Within DFT (r2SCAN), an O atom (bonded to 2 Ga and 1 Zn; to 1 In, 2 Ga and 1 Zn without the defect; 2.79 Å from the defect) at interstitial H (charge -1; as a hydroxyl; nearest metals Zn at 2.4 Å, Ga at 2.4 Å, Ga at 2.8 Å, Ga at 3.4 Å and Ga at 3.6 Å) in melt-quenched amorphous InGaZnO4 (quench rate 270 K/ps) (remark: such values missed their lab check; a learned potential made the glass; metals trap two of the electrons, and in HSE06 such forms are almost never as stable as charge +1; includes a lasting rearrangement of the glass) is found to have a quadrupole coupling C_Q of ¹⁷O of 5.44 MHz and a field-gradient asymmetry η of 0.38.